First-principles data

When a surface Rh atom (bonded to H and 9 Rh, and to S of the adsorbate; 0.1 Å above the adsorbate-free surface's top heavy atom) beside reacted MeSH (split into CH3S (on Rh) and H (on Rh)) on bare Rh(111) surface (adsorbate coverage of 1.01 per nm²) is calculated with r2SCAN+rVV10 (remark: other products may be lower), the bond length Rh-H is 1.81 Å, the shortest bond length Rh-Rh is 2.68 Å, the longest bond length Rh-Rh is 2.80 Å and the bond length Rh-S (to the adsorbate) is 2.22 Å.